Computed values

crystal & space group & system & method & theoretical energy band gap [eV] \\
\hline
LaBiO$_{4}$ & C2/c & ε_[010] = -1%, uniaxial & HSE & 2.6 \\
Fe2As2O7 & P21/c & on the lattice of Fe2P2O7 & GGA-PBEsol & 0.0 \\